According to rev-vdW-DF2, the transition state for diffusion of O into the Rh(111) surface (the most weakly bound atom of an adsorbed layer of 10.6 O atoms/nm² (6 per cell), with the others left on the surface, between its most stable site up to 2.15 Å deep and that 2.15 to 4.3 Å deep) has a magnitude of the largest host-atom displacement from all O in the simulation cell of 0.85 Å and a total host strain energy E_strain from all O atoms in the cell of 3.82 eV.

At the rev-vdW-DF2 level, subsurface boron occupying an interstitial position in Si-terminated CoSi2(111) (2.0 B atoms/nm², most stable site 2.58 to 5.16 Å deep) shows a greatest distance moved by a host atom of 0.77 Å and a lattice distortion energy of the host of 1.41 eV.